Simulation summary

Y2Ir5B4 [Fmmm]
functional: PBEsol, Reuss's bound at 300 K
Reuss bulk modulus at 300 K by PBEsol: 224.7 GPa